PBE gives NaBe4As3 (R-3m) a volume of 16.2 Å3/atom.
r²SCAN predicts that NaGe2N3 (Cc) has a volume of 12.1 Å3/atom.
r²SCAN gives FeTiSi (P-62m) a bulk modulus K of 159 GPa.
r²SCAN gives Lu2SrO4 (Fd-3m) an E_form of -3.58 eV per atom.
r²SCAN gives Pt2KP (P4/nmm) a total magnetic moment per atom of 0.00 μB per atom.
r²SCAN predicts that perovskite NiLiH3 has a formation energy ΔEcp relative to the most competing phases of -21 meV/atom and an electronic DOS g(EF) of 0.14 per eV per atom.
r²SCAN predicts that WBe2C2 (P-3m1) has a crystallographic density Dx of 9.16 g cm⁻³, a cohesive energy of 6.22 eV per atom and an electronic DOS g(EF) of 0.196 per eV per atom.
r2SCAN+U gives PdFeAgF6 (P312) (remark: the magnetic order is undecided) a highest magnetic moment on any atom of 4.07 μB, a magnetization of 0.00 T and an energy of the lowest non-ferromagnetic order relative to the ferromagnetic state of -8 meV per magnetic atom.